Calculated properties

Crystal, Space group, Case, Functional, Volume [Å³/atom]
TaCs₃O₄, #121, -, DFT-PBEsol, 26.9
SnGe2SSe5, Cm, +2.4% biaxial strain in the (001) plane, HSE06+D3, 24.6